Calculated properties

Task: estimate the MACE-MPA-0 (machine-learned potential) result for KZrTe2 [R3m].
Answer: cell volume per atom 32.2 A^3/atom

Task: estimate the r²SCAN result for WTaMoRu [P4mm].
Answer: bulk resistivity × MFP, basal plane 13.31 10⁻¹⁶ Ω m² and bulk resistivity × MFP, c direction 17.53 10⁻¹⁶ Ω m²

Task: estimate the r²SCAN result for MoWN2 [P-6m2] (in the unit cell of ZrWN2).
Answer: density of states within about 0.2 eV of the Fermi energy 0.773 states/eV per atom and Fermi-surface average of vF 4.199 10⁵ m/s

Task: estimate the r²SCAN result for NbW3CN3 [P3m1].
Answer: phonon contribution to the basal-plane electrical resistivity at room temperature 51.11 μΩ·cm, phonon resistivity ρph parallel to c at room temperature 45.96 μΩ·cm, λ 1.244 and electron mean free path at room temperature 2.885 nm

Q: What does PBEsol+D3(BJ)-ATM give for CdBe3S3Se [Pmm2]?
A: The lowest Γ-point phonon frequency excluding acoustic modes (imaginary reported as negative) is 66.35 cm⁻¹, the mean electronic dielectric constant ε∞ is 5.954 and the zero-frequency electronic refractive index (directional average) is 2.440.

Task: estimate the r²SCAN result for Ag3Al5 [Cmm2].
Answer: density of states within about 0.2 eV of the Fermi energy 0.349 states/eV per atom

Q: What does PBEsol give for MoAl2 [Cmmm] (in the unit cell of TaAl2)?
A: The lowest Γ-point phonon frequency excluding acoustic modes (imaginary reported as negative) is 131.3 cm⁻¹.

Task: estimate the SOGGA result for RhNiP [F-43m].
Answer: bulk elastic modulus 238 GPa

Q: What does rVV10 give for Al3GaSe8 [P1]?
A: The average electron effective mass is 0.26 m0.

Q: What does HSE06 give for PbZn3Se3Te [P3m1] (on the lattice of CdZn3Se3Te)?
A: The calculated direct band gap is 1.564 eV.

Q: What does r2SCAN+rVV10 give for InSbGeTe4 [R3m] ((0001)-plane biaxial strain: -1%)?
A: The lowest Γ-point phonon frequency excluding acoustic modes (imaginary reported as negative) is 24.28 cm⁻¹.

Q: What does HSE06 give for SrCu2SiSe4 [I-42m]?
A: The average electron effective mass is 0.19 m0.

Q: What does HSE06 give for Zr2Se [P6_3/mmc] (under biaxial strain of +1.5% in the (11-20) plane, other dimensions fixed) (remark: without LO-TO splitting)?
A: The maximum zone-center phonon frequency (no LO-TO splitting) is 235 cm⁻¹.

Task: estimate the PBEsol result for CoAuAg2 [R3m] (on the lattice of PtAuAg2) (remark: without LO-TO splitting).
Answer: maximum zone-center phonon frequency (no LO-TO splitting) 194 cm⁻¹

Task: estimate the PBEsol result for Y4Au3Cd [P4/mmm].
Answer: bulk elastic modulus 84 GPa

Q: What does AM05 give for YTiPt [P4/nmm]?
A: The cell volume per atom is 20.9 A^3/atom.

Q: What does r²SCAN give for TaNb [Fd-3m] (remark: without LO-TO splitting)?
A: The maximum zone-center phonon frequency (no LO-TO splitting) is 203 cm⁻¹.

Task: estimate the PBEsol result for CaLa2AgAl3Ge2 [Amm2].
Answer: bulk elastic modulus 70 GPa

Task: estimate the PBEsol result for BaGa4 [I4/mmm].
Answer: calculated bandgap energy 0.00 eV

Task: estimate the Stillinger-Weber (force field) result for Cd4ZnSTe4 [R3m].
Answer: lowest Γ-point phonon frequency excluding acoustic modes (imaginary reported as negative) 31.41 cm⁻¹

Task: estimate the mBEEF result for BaTiRuAs2 [I-4m2].
Answer: ΔHf -0.95 eV per atom

Q: What does LDA give for YHBrI [P6_3mc]?
A: The orientationally averaged effective hole mass (harmonic average) is 0.916 m0, the isotropic shear modulus μ (Hill approximation) is 20.97 GPa, the E_VRH is 52.17 GPa, the second-order elastic constant C11 is 107.0 GPa and the second-order elastic constant C12 is 24.37 GPa.

Q: What does LDA give for WPtS2Se2 [C2/m]?
A: The density of states within about 0.2 eV of the Fermi energy is 0.454 states/eV per atom.

Task: estimate the PBEsol result for NaLiSeO4 [I-4].
Answer: average electron effective mass 0.67 m0